Computed values

ordered Ga0.75Al0.25As (R3m), Pb(Al) center (site 2 of 2), 1/6 substitution by HSE06 => calculated energy of the lowest unoccupied state relative to the highest occupied state 0.000 eV
ordered In0.5Ga0.5P0.125Sb0.875 (Pm), Pb(Ga) center (site 1 of 4), 1/8 substitution by HSE06 => calculated energy of the lowest unoccupied state relative to the highest occupied state 0.000 eV
In5P3AsSb (Cm), neutral P vacancy (site 2 of 3), 30-atom cell by PBEsol => calculated energy of the lowest unoccupied state relative to the highest occupied state 0.000 eV
Cd1 Pb1 Se4 Sn2 (P2/m), I(Se) center (next to 1 Cd, 2 Pb and 3 Sn), 1/16 substitution by r2SCAN => calculated energy of the lowest unoccupied state relative to the highest occupied state 0.000 eV
ordered Ge2.75Si0.25C (Pm), neutral Si(i) center, 48 atoms/cell by HSE06 => calculated energy of the lowest unoccupied state relative to the highest occupied state 0.000 eV
chalcopyrite CGSe, As(Se) center, 1/16 substitution by PBEsol => calculated energy of the lowest unoccupied state relative to the highest occupied state 0.000 eV
As1 In3 P1 Sb1 (P-4m2), neutral In(As) center, 24 atoms/cell by HSE06 (remark: doubtful: the moment doesn't fit the electron count, so bands are partly filled on this k-mesh) => calculated energy of the lowest unoccupied state relative to the highest occupied state 0.000 eV, total spin moment m_s of the cell 1 μB, largest atomic spin magnetic moment 0.183 μB
wurtzite indium monoantimonide, Pd(In) center, 12.5% Pd doping by HSE06 => calculated energy of the lowest unoccupied state relative to the highest occupied state 0.000 eV
ordered In0.25Ga0.5Al0.25Sb (I-4), Ge(Al) center, 1/4 substitution by r2SCAN => calculated energy of the lowest unoccupied state relative to the highest occupied state 0.000 eV
As2 Cs2 Ge1 (Ibam), Se(As) center, 1/12 substitution by LDA => calculated energy of the lowest unoccupied state relative to the highest occupied state 0.079 eV
Cd1 Pb3 Sn3 Te7 (P1), neutral Pb(Te) center (site 4 of 7), 28 atoms/cell by PBEsol => calculated energy of the lowest unoccupied state relative to the highest occupied state 0.000 eV
Hf1 Ni1 Si2 Ti1 (I-4m2), Sc(Hf) center, 1/5 substitution by HSE06 => calculated energy of the lowest unoccupied state relative to the highest occupied state 0.000 eV
ordered Ta0.5Nb0.5As0.5P0.5 (P1) by PBEsol => calculated energy of the lowest unoccupied state relative to the highest occupied state 0.000 eV
Ni1 Pt2 Si3 Ti3 (Imm2), neutral Ti(Pt) center, 36 atoms/cell by PBEsol => calculated energy of the lowest unoccupied state relative to the highest occupied state 0.000 eV
Al4 As1 Ga2 Sb5 (P3m1), Mg(Al) center (site 2 of 4), 1/16 substitution by HSE06 => calculated energy of the lowest unoccupied state relative to the highest occupied state 0.000 eV
Al6 Ga1 N3 P4 (R3m), neutral V(Al) center (site 1 of 6), 42 atoms/cell by HSE06 => calculated energy of the lowest unoccupied state relative to the highest occupied state 0.000 eV
ordered Ta0.25Nb0.75As0.125P0.875 (Pm), neutral Nb(i) center, 32 atoms/cell by LDA => calculated energy of the lowest unoccupied state relative to the highest occupied state 0.000 eV
Cs1 K1 Sb3 (Fmmm), neutral Sb(i) center, 30 atoms/cell by SCAN => calculated energy of the lowest unoccupied state relative to the highest occupied state 0.000 eV
Ag1 Au1 F5 (C2/c), Zn(Ag) center, 1/4 substitution by HSE06+D3(BJ) => calculated energy of the lowest unoccupied state relative to the highest occupied state 2.365 eV, total spin moment m_s of the cell 1 μB, largest atomic spin magnetic moment 0.631 μB
ordered GaAs0.75Sb0.25 (I-42m) by LDA => calculated energy of the lowest unoccupied state relative to the highest occupied state 0.020 eV
CdHgSeTe (P1), P substituting for Te (site 2 of 3), 1 in 9 by r2SCAN+D3(BJ)-ATM => calculated energy of the lowest unoccupied state relative to the highest occupied state 0.000 eV
Ca2 Hf1 O6 Pb1 (P21/c), N(O) center (site 1 of 3), 1/24 substitution by PBEsol => calculated energy of the lowest unoccupied state relative to the highest occupied state 0.472 eV
In4Ga3Sb7 (R3) by r2SCAN => calculated energy of the lowest unoccupied state relative to the highest occupied state 0.150 eV
Ga5 In2 Sb7 (P1), S(Sb) center (site 5 of 7), 1/14 substitution by r2SCAN => calculated energy of the lowest unoccupied state relative to the highest occupied state 0.000 eV